r2SCAN+SOC gives a neutral V_C center (next to 6 Ti) in Hf2Ti3Al2C3 (R-3m) (40-atom supercell, referenced to the pure elements) (remark: doubtful: it includes the strain energy of another functional's geometry) an energy of formation of 3.4 eV.

PBEsol predicts that a neutral V_Sc center in La2Sc2Ge2N (I4/mmm) (35-atom supercell, referenced to the pure elements) has an energy of formation of 3.1 eV.

GAM predicts that a neutral V_S center (next to 6 Sc) in YSc3C2S2 (P3m1) (32-atom supercell, referenced to the pure elements) (remark: doubtful: it includes the strain energy of another functional's geometry) has an energy of formation of 3.3 eV.

r2SCAN+D3(BJ)-ATM gives a neutral F interstitial in Al5NAs4 (Cm) (30-atom cell, from the pure elements) an energy of formation of -3.9 eV.